Computed values

[r2SCAN molecular dynamics] InGaZnO4, primary knock-on oxygen atom, layered Ga/Zn-ordered phase, axes b < a < c, first shell 1 Ga and 3 In, N = 182, 0 K, initial velocity along [-0.05 1 0.05], 39° from the nearest neighbour bond, O atom 3.3 Å along the track at 0.5 Å impact parameter, one trajectory, recoil energy 15.7 eV (remark: may be off, as a trajectory didn't conserve energy well): distance between the recoiling atom and its original site 2.45 fs into the recoil = 0.34 angstrom, distance between the recoiling atom and its original site 4.09 fs into the recoil = 0.55 angstrom, distance between the recoiling atom and its original site 5.75 fs into the recoil = 0.76 angstrom, distance between the recoiling atom and its original site 8.38 fs into the recoil = 1.05 angstrom, distance between the recoiling atom and its original site 12.39 fs into the recoil = 1.42 angstrom, distance between the recoiling atom and its original site 19.08 fs into the recoil = 1.95 angstrom